Ag2NbAsO6 (P-1) was studied in TASK (remark: doubtful), where its average electron effective mass equals 1.07 m_e.
Within r2SCAN, trigonal Mg2Zn4SeTe5 (P3m1) is found to have an average electron effective mass of 0.19 m_e.
Within r²SCAN+D3(BJ), monoclinic Bi3SbSSeTe4 (Cm) is found to have an average electron effective mass of 0.26 m_e.
tetragonal NaMg2AlS4 (I-42m) was studied in r²SCAN+D3(BJ), where its average electron effective mass equals 0.29 m_e.
Within mBEEF, cubic Cs3TeO4H (P-43m) is found to have an average electron effective mass of 1.13 m_e.
monoclinic Na2Pb2S3 (C2/m) was studied in r2SCAN, where its average electron effective mass equals 0.48 m_e.
trigonal PbCdSnS3 (P3m1) was studied in vdW-DF3-opt1 (remark: doubtful), where its average electron effective mass equals 0.25 m_e.
orthorhombic Rb2V2Br5Cl (Amm2) was studied in r2SCAN (remark: not the ground state; doubtful), where its average electron effective mass equals 2.04 m_e.
Within PBEsol, monoclinic Sr4O3F2 (C2/m) is found to have an average electron effective mass of 0.47 m_e.
Within optB88-vdW, trigonal Li2PbF6 (P-31m) is found to have an average electron effective mass of 0.83 m_e.
Within rSCAN, tetragonal CsMg4P3 (P4/mmm) is found to have an average electron effective mass of 0.36 m_e.
Within PBEsol, monoclinic InAl3P2Sb2 (C2) is found to have an average electron effective mass of 0.35 m_e.
tetragonal RbNaCdS2 (I-4m2) was studied in PBEsol, where its average electron effective mass equals 0.23 m_e.
trigonal AcCuSeO6 (P312) was studied in r²SCAN+rVV10, where its average electron effective mass equals 1.48 m_e.
Within MS2, triclinic GaPO2S2 (P1) is found to have an average electron effective mass of 0.92 m_e.
orthorhombic Mg4Bi6O13 (Amm2) was studied in MS-PBEl, where its average electron effective mass equals 0.54 m_e.
Rh2Bi2SeS (P21) was studied in r²SCAN+SOC (remark: doubtful), where its average electron effective mass equals 0.45 m_e.
rhombohedral CsKIn2Cl6 (R3) was studied in PBEsol, where its average electron effective mass equals 0.43 m_e.
rhombohedral Cs3NbSeTe3 (R3m) was studied in r2SCAN, where its average electron effective mass equals 1.07 m_e.
monoclinic Hf2H4SeS3 (Cm) was studied in r²SCAN+D3(BJ) (remark: doubtful), where its average electron effective mass equals 0.62 m_e.
tetragonal Ga7NAs6 (I-4m2) was studied in r2SCAN, where its average electron effective mass equals 0.05 m_e.
tetragonal Tl2MgF4 (I4/mmm) was studied in EV93, where its average electron effective mass equals 0.46 m_e.
orthorhombic Li2CdI4 (Cmmm) was studied in OFR2, where its average electron effective mass equals 0.41 m_e.
Within LDA, trigonal ScIn5N6 (P3m1) is found to have an average electron effective mass of 0.07 m_e.
Within HSE06+D3(BJ), triclinic CdZnI3Br (P1) is found to have an average electron effective mass of 0.33 m_e.
Li2BaSe2 (P-3m1) was studied in r²SCAN+D3(BJ), where its average electron effective mass equals 0.61 m_e.
orthorhombic In3Al2NP4 (Imm2) was studied in r2SCAN, where its average electron effective mass equals 0.14 m_e.
Au2InGaTe4 (P1) was studied in r²SCAN+D3(BJ), where its average electron effective mass equals 0.36 m_e.
triclinic WTeCl4 (P-1) was studied in r²SCAN+D3(BJ)-ATM (remark: doubtful), where its average electron effective mass equals 2.56 m_e.
CuHg2InSe4 (Cm) was studied in HISS, where its average electron effective mass equals 0.07 m_e.
Within LDA, monoclinic MgZn5Te2Se4 (Cm) is found to have an average electron effective mass of 0.09 m_e.
tetragonal KBaSb (P4/nmm) was studied in PBEsol, where its average electron effective mass equals 0.26 m_e.